First-principles data

Compound  Space group  Case  Theory  Remark  Result
rhombohedral LaY4Se5  R-3m, rhombohedral  -  TM  doubtful: it includes the strain energy of another functional's geometry  energy of formation -1.92 eV per atom
Zr2PbC MAX phase  -  neutral Va_Pb defect, relative to the pure elements, supercell of 32 atoms  DFT-LDA  doubtful: it includes the strain energy of another functional's geometry  defect formation energy 2.53 eV
tetragonal CaPd4Sn2  I4/mcm, tetragonal  Cd_Pd defect, 1 out of 16  r²SCAN+D3(BJ)-ATM  -  density of states within about 0.4 eV of the Fermi level 0.391 states/eV per atom
Mg2C  Fm-3m  (111) surface, 12.5 Å film  SCAN  doubtful: it includes the strain energy of another functional's geometry  surface energy 1.00 J/m²
Ba2EuNbO6  I4/m  neutral O vacancy (4-fold site), 30-atom cell  GGA-PBEsol  -  largest shift of a host atom 0.609 Å
Ti2NbRu3  P4/mmm  -  GGA-PBEsol  -  energy of formation -0.57 eV per atom
PdIn2  Fddd  (010) surface, 7.4 Å film  BEEF-vdW  doubtful: it includes the strain energy of another functional's geometry  surface energy 0.69 J/m²
orthorhombic ordered Zr0.75Ti0.25Ni2  Immm, orthorhombic  -  EAM (force field)  doubtful: it relaxed to a cell whose proportions differ from the given one's by over 8%  bulk modulus 136 GPa
(11-20)-oriented trigonal W2RuIr4Cu surface  P3m1, trigonal  d_slab = 4.1 Å  BLYP  doubtful: it includes the strain energy of another functional's geometry  surface energy 2.41 J/m²
tetragonal YOs2Si2  I4/mmm, tetragonal  neutral Os_Si defect, relative to the pure elements, supercell of 25 atoms  r²SCAN  -  defect formation energy 2.68 eV
tetragonal Ti2Nb3N5  I4/mmm, tetragonal  -  DFT-LDA  -  density of states within about 0.2 eV of the Fermi level 0.434 states/eV per atom
tetragonal YNi12  I4/mmm, tetragonal  -  GGA-PBEsol  -  density of states within about 0.4 eV of the Fermi level 1.565 states/eV per atom; spin polarisation near the Fermi level -48.21 %; largest spin moment on one atom 0.488 μB
trigonal ordered Hf0.75Zr0.25Re2  P3m1, trigonal  -  vdW-DF-C09  -  density of states within about 0.4 eV of the Fermi level 0.885 states/eV per atom
trigonal LiMn3S4F2  P-3m1, trigonal  P_S defect (3-fold site), 1 out of 12  PBEsol+DMFT  -  largest lasting moment of a d shell in the paramagnet 4.671 μB; largest instantaneous moment of a d shell 4.702 μB
Ag2In  P-6m2  Sn substituting for In (site 1 of 3), 1 in 16  OFR2  doubtful: it includes the strain energy of another functional's geometry  substitution energy 0.40 eV
rhombohedral Mg2Cd3SSe4  R3m, rhombohedral  -  r²SCAN  -  volume 27.1 Å³ per atom
reidite (zirconium(IV) silicate)  I41/a, tetragonal  Cr_Si defect, 1 out of 8  GGA-PBEsol  -  substitution energy 3.38 eV
V5Cu  Cmmm  -  BEEF-vdW  -  density of states within about 0.2 eV of the Fermi level 1.217 states/eV per atom
(100)-oriented monoclinic RbMgMnCl6 surface  C2, monoclinic  d_slab = 13.0 Å  MS1  -  net moment 0.44 μB per atom
trigonal In6P2As3Sb  P3m1, trigonal  -  GGA-PBEsol  -  density of states within about 0.4 eV of the Fermi level 0.482 states/eV per atom
monoclinic Ti6C5  C2/m, monoclinic  -  PET-OMat-S (machine-learned potential)  -  bulk modulus 202 GPa
tetragonal Fe4AlSi3  P4/mmm, tetragonal  In_Al defect, 1 out of 4  DFT-LDA  -  density of states within about 0.4 eV of the Fermi level 0.556 states/eV per atom
orthorhombic Hf3Zr5In2Bi2  Imm2, orthorhombic  -  GGA-PBEsol  -  energy of formation -0.26 eV per atom
Sc2Pd2Ga  Immm  -  r²SCAN  -  lattice constant a 4.289 Å; lattice constant b 5.473 Å; lattice constant c 7.701 Å; density 6.842 g/cm³; mean distance to the nearest neighbour 2.636 Å; shortest distance between two atoms 2.580 Å